Within r²SCAN, rhombohedral LiCa$_3$RuO$_6$ (lithium calcium ruthenium oxide) [R$\bar{3}$c] is found to have a total magnetic moment per atom of 0.00 Bohr magnetons per atom.